Computed values

Calculations on a (11-20) slab of YFrO2 in P6_3/mmc (d_slab = 3.5 Å) with r²SCAN+D3(BJ) yield an electron affinity (EA) of 1.0 eV.
With WC, we obtain for a sheet of WMoSeTe3 (remark: doubtful) an electron affinity (EA) of 4.0 eV.
With LDA, we obtain for a (11-20) slab of TlAsTe2 in R3m (d_slab = 10.4 Å) an electron affinity (EA) of 4.0 eV.
Calculations on Sb substituting for Se (site 2 of 2) in a sheet of Mo4S5Se2Te (1 in 8) with HSEsol (remark: doubtful) yield an electron affinity (EA) of 5.0 eV.
Calculations on a (001) slab of VTlK2Se4 in I-42m (d_slab = 7.6 Å) with r2SCAN yield an electron affinity (EA) of 4.0 eV.
Calculations on a two-dimensional crystal of Pd2SeS3 in Pc (number of layers: 3) with r2SCAN yield an electron affinity (EA) of 4.7 eV.
Calculations on a (11-20) slab of Bi2AcLi2Rb in P-3m1 (d_slab = 7.3 Å) with BEEF-vdW yield an electron affinity (EA) of 3.2 eV.
With r2SCAN, we obtain for the (111) surface of Rb2ReI6 in Fm-3m (19.4 Å film) (remark: not the ground state) an electron affinity (EA) of 4.3 eV.
Calculations on a (11-20) slab of HgCdO2 in R-3m (d_slab = 5.2 Å) with HSE06 yield an electron affinity (EA) of 3.7 eV.
Calculations on the (11-20) surface of Ga4BAs3Sb2 in R3m (6.0 Å film) with vdW-DF3-opt2 yield an electron affinity (EA) of 5.0 eV.
With MS2, we obtain for the (100) surface of K2NaNbSe4 in I-42m (12.0 Å film) an electron affinity (EA) of 3.9 eV.
With HSE06, we obtain for a thin (010)-oriented layer of Li2KSb (thickness: approx. 14 Å, indexing: ordered cell, substitution: Na for outermost Li) an electron affinity (EA) of 1.3 eV.